Calculated properties

Formula; Space group; Method; Result
ordered Mg0.5Zn0.5WO3; R3; GGA-PBEsol; "density 8.716 g/cm³; mean distance to the nearest neighbour 1.989 Å; lattice constant a 4.874 Å; lattice constant c 15.38 Å; mean distance from the W site to its 6 nearest neighbours 2.039 Å"
Ga1 N6 Sc4 Y1; C2; r²SCAN; theoretical smallest direct gap 1.683 eV